Calculated properties

When a (100)-oriented surface of tin lead germanide SnPbGe₂ (space group Pmn2₁) (8.8 Å film) is calculated with GGA-PBEsol, the work function is 4.45 eV.